Calculated properties

DD-r2SCAN run on cubic BAs (space group F-43m), Hf_i defect, in the lowest-energy configuration along its migration path (remark: not checked against measurements) finished: P_min (q = 0), lowest principal value of the elastic dipole tensor Pij (P > 0 for expansion) = 11.9 eV, intermediate principal elastic dipole component, charge 0 (sign convention: positive = expansive) = 11.9 eV, largest eigenvalue of the defect force-dipole tensor at charge 0 (positive when the defect expands the lattice) = 51.5 eV
r2SCAN run on amorphous oxide of In and Ga in the atomic ratio 2:1, Ga atom (bonded to 5 O; to 4 O without the defect; 2.42 Å from the defect) at interstitial H (charge -1; as a hydroxyl; nearest metals Ga at 2.4 Å, In at 2.7 Å, In at 2.8 Å, Ga at 2.8 Å and In at 3.0 Å) (remark: such values missed their lab check; a learned potential made the glass; it may ionize in a larger cell; metals trap two of the electrons, and in HSE06 such forms are almost never as stable as charge +1; the sign means little, as η is near 1) finished: ⁷¹Ga quadrupole coupling constant (C_Q) = 19.3 MHz, asymmetry parameter η of the electric field gradient tensor = 0.94
harmonic transition-state theory on optB88-vdW//rev-vdW-DF2 run on reaction Hf(CH3O)(MeCp)2(NH)* + H* → Hf(MeCp)2(NH)* + CH3OH* on Hf/N-terminated HfN(100) (remark: the same calculation in rev-vdW-DF2 missed its lab check on barriers; a much lower path may exist; only an estimate, as no saddle converged) finished: base-10 logarithm of the per-site forward rate constant in s⁻¹ at 200 °C and unit coverages = -20.4, base-10 logarithm of the per-site forward rate constant in s⁻¹ at 300 °C and unit coverages = -14.5, base-10 logarithm of the per-site forward rate constant in s⁻¹ at 400 °C and unit coverages = -10.3
HSE06 ΔSCF on r2SCAN geometries run on hexagonal La2O3 (space group P-3m1), Zr on La's site next to a vacancy of O, charge +3, on the O site with 4 La at 2.37 to 2.45 Å, atom: O with 1 Zr at 2.17 Å and 4 La at 2.65 to 2.83 Å, 2.2 Å from the defect (remark: such values missed their lab check) finished: O 1s XPS chemical shift vs. the equivalent site in the defect-free crystal = 0.68 eV, O 1s core-level binding energy shift relative to the average over O sites in the perfect crystal = 0.42 eV
r2SCAN run on amorphous oxide of Ga and Zn in the atomic ratio 2:1, Zn atom (bonded to 4 O; 3.60 Å from the defect) at an O vacancy holding two H (charge 0; as two H on metals; the missing O was bonded to 2 Ga and 2 Zn; nearest metals Ga at 2.2 Å, Ga at 2.4 Å, Zn at 2.5 Å, Zn at 2.6 Å and Ga at 3.6 Å) (remark: not checked against measurements; a learned potential made the glass; with the core hole its sign may differ) finished: initial-state Zn 1s core-level binding energy shift relative to the Zn average in the defect-free film = -0.20 eV, initial-state Zn 1s core-level shift (CLS) from the same atom's binding energy in the pristine structure = 0.00 eV
RPBE-D3//r2SCAN+rVV10 run on Cl2 + clean bixbyite Y2O3(111) system, intact molecule, surface coverage 0.52 nm^-2 (remark: not checked against measurements; at best metastable, as a reacted form is lower in r2SCAN+rVV10) finished: adsorption energy, defined as E(adsorbate/surface) − E(surface) − E(free adsorbate) = -0.87 eV
G0W0@ωB97X-D3(BJ)//ωB97X-D3(BJ) run on gaseous AsClBr2, name: dibromochloroarsine finished: binding energy of occupied level 1, counted from the highest, with levels of like energy grouped = 10.3 eV, binding energy of occupied level 2, counted from the highest, with levels of like energy grouped = 10.7 eV, binding energy of occupied level 3, counted from the highest, with levels of like energy grouped = 11.1 eV, binding energy of occupied level 4, counted from the highest, with levels of like energy grouped = 11.9 eV, binding energy of occupied level 5, counted from the highest, with levels of like energy grouped = 12.2 eV, binding energy of occupied level 6, counted from the highest, with levels of like energy grouped = 13.4 eV
PBE0-D3(BJ)//ωB97X-D3(BJ) run on the gas-phase ligand exchange Cu(hfac)(vtms) + BH3 → CuH(vtms) + BH2OC(CF3)(CHC(CF3)(O)), hfac: hexafluoroacetylacetonate, vtms: vinyltrimethylsilane, SiC5H12 (remark: not checked against measurements) finished: H(TS) − ΣH(isolated starting reactants) at 298 K for step 2 of 2 on the singlet path = -64.0 kJ mol⁻¹
rev-vdW-DF2 run on (CH3)3CNH2(ads) → CH3C(CH2)(CH3)NH2(ads) + H(ads) on Rh(111) with 1.3 nm⁻² of preadsorbed hexafluoroacetylacetonate, 1.57 nm² cell, hfac: hexafluoroacetylacetonate (remark: this method missed its lab check on clean surfaces' barriers; any barrier to entering the layer is left out) finished: TS energy vs. gas-phase reactant = -1.20 eV
r2SCAN run on Mo (space group Im-3m), W_Mo-O_i pair, separated by 4.85 Å, 1 host atom adjacent to both, 6 Mo around O, 108-site supercell (remark: not checked against measurements) finished: Eb (positive if bound) = 0.010 eV
ωB97M-V/C-PCM//B3LYP-D4 run on Ge-N scission by HCl at an oxidized Ge nitride surface (aqueous, cluster model GeF3-NHGe(OH)3), extra explicit H2O: 3, etchant: 1 mol/L, preassociated, mechanism: associative, path: alternative to lowest found (remark: this method missed its lab check; rough, as a constrained structure stands in for a saddle) finished: activation free energy at 25 °C (largest rise from the reactants or any earlier minimum) = 53.3 kJ mol⁻¹
DD-r2SCAN run on rock-salt MgO, Zr_Mg defect, spin magnetic moments of 1 and 2 μB in charge states +1 and 0, respectively (remark: such values missed their lab check) finished: photon energy of vertical emission on electron capture at charge +1, if radiative = 0.34 eV, E_opt (vertical), electron photoionization to the conduction band from charge 0 = 2.95 eV, vertical emission energy for radiative hole capture at charge state 0 = 5.67 eV, optical ionization energy (vertical) for hole detrapping from charge +1 = 8.29 eV
RPBE//rev-vdW-DF2 run on reaction AlH(CH3)2* → AlH(CH3)* + CH3* on Al-terminated RuAl(100) precovered with 2.5 (EtCp) per nm², simulation cell of 1.61 nm² in the surface plane (remark: this method puts whole depositions too far uphill; the layer rearranges into a higher form than its reference, and a lower one may exist; the search may have missed a lower arrangement of the layer) finished: reaction energy relative to isolated adsorbed species, without coadsorbate interactions = 0.63 eV
G0W0@ωB97X-D3(BJ)//ωB97X-D3(BJ) run on gaseous WOCl2, name: dichlorooxotungsten (remark: not checked against measurements; a ground state's spin is unsure) finished: binding energy of occupied level 13, counted from the highest, with levels of like energy grouped = 25.1 eV, binding energy of occupied level 14, counted from the highest, with levels of like energy grouped = 29.1 eV
r2SCAN+rVV10 run on one sulfur atom on free-standing single-layer hexagonal BN containing a single boron vacancy (remark: barely checked against measurements) finished: binding energy Eb at the lowest-energy site (with respect to the isolated atom, positive for binding) = 6.46 eV, ΔE vs a pristine-sheet adatom (deepest site) = -5.71 eV
HSE06 run on C (space group Fd-3m), Ag_C defect, charge -2, spin 1/2, about Cs symmetry, nucleus: C with 4 C at 1.52 to 1.55 Å, 2.32 Å from the atom with the most spin, mean of 2 alike finished: ¹³C Fermi contact term a = 33.7 MHz, b(¹³C) (where A∥ = a + 2b) = 3.24 MHz, ∫(ρ↑ − ρ↓) dV over the atom's Voronoi cell = 0.028 electrons, s-projected spin magnetization within the atom's PAW sphere = 0.005 electrons, site-projected net spin of p character (PAW sphere) = 0.016 electrons